{"formula": "Ti2TaS5Se", "sg": "#156", "case": "at 3 GPa", "xc": "LDA", "density of states within about 0.2 eV of the Fermi level [states/eV per atom]": 0.350}
{"formula": "Pd2GeSi", "sg": "#225", "xc": "PBEsol", "density of states within about 0.2 eV of the Fermi level [states/eV per atom]": 0.398, "mean Fermi velocity [10⁵ m/s]": 8.354, "shear modulus (Hill average) [GPa]": 25.06, "Young's modulus (Hill average) [GPa]": 71.42, "elastic constant C11 [GPa]": 183.7, "elastic constant C12 [GPa]": 146.3}
{"formula": "Cu2ZnSnS4", "sg": "I-4", "case": "+1.2% biaxial strain in the (001) plane", "xc": "PBEsol+D3(BJ)", "calculated smallest direct gap [eV]": 0.228}
{"formula": "Mo6Mn4CoPd", "sg": "#139", "case": "on the lattice of V6Mn4CoPd", "xc": "PET-OMat-S (machine-learned potential)", "lowest optical phonon at the zone centre (negative if imaginary) [cm⁻¹]": -60.06}